Calculated properties

LAK on r2SCAN geometries predicts that an O atom (bonded to 3 In and 1 Ga; 2.16 Å from the defect) at an O vacancy holding one H (charge +1; as H on metal; the missing O was bonded to 4 In; nearest metals In at 2.0 Å, In at 2.3 Å, In at 2.4 Å, In at 2.4 Å and In at 3.4 Å) in amorphous 3:1:2 indium-gallium-zinc oxide (remark: such values missed their lab check; a learned potential made the glass; the structure isn't a minimum in HSE06; includes a lasting rearrangement of the glass) has a ¹⁷O quadrupole coupling constant (C_Q) of 2.58 MHz. ωB97M-V/C-PCM//B3LYP-D4 predicts that the aqueous cleavage of the Al-O bond of Al(OH)2(H2O)-OAl(OH)2(H2O) (a cluster model of Al2O3) by H2PO4⁻ (3 further explicit waters, etchant at 1 mol/L, a path on which the metal first binds the new group) (remark: this method missed its lab check; the metal has fewer neighbors than in many solids, so may react far more easily than its film; the metal may hold too few waters; ωB97M-V's barriers on metals are below measured ones; forms with a further bridge, which can be much lower, were left out) has an overall free-energy barrier ΔG‡ (25 °C, largest climb from the reactants or any earlier minimum) of 40.3 kJ mol⁻¹ and a log10(k_Eyring/s⁻¹) per bond at 25 °C with 1 mol/L etchant of 5.7.